First-principles data

- cubic Ta (elemental tantalum) (space group Im-3m, #229), in hydrostatic tension: DFT (r2SCAN) (remark: not checked against measurements; approximate; only a few wavevectors were tested) true stress at the first instability (by a soft phonon) 26.2 GPa, engineering mean linear strain at the first instability 6.2 %
- cubic Cu (copper) (space group Fm-3m, #225), titanium at a substitutional site (Ti_Cu), 108-site supercell: DFT (r2SCAN) magnetic moment of Ti 0.00 μB
- SiCl adsorbate on the silicon-terminated (111) face of CoSi2 already covered by 16.1 additional silicon atoms per square nanometer, 1.12 nm² cell: rev-vdW-DF2 net Bader charge on the adsorbate 0.06 e, work function change on adsorption -0.13 eV, highest harmonic wavenumber of the adsorbate 515 cm-1
- the hcp Ru(0001) / B20 PtAl(001) junction, listed from the bottom up, matched at 15:4 surface cells, strained by up to 1%, each crystal's close-packed rows turned from the last one's by 7°: DFT (r2SCAN) (remark: this method missed its lab check; an idealized interface) work of adhesion (between the lower Ru and the upper PtAl) 2.97 J/m²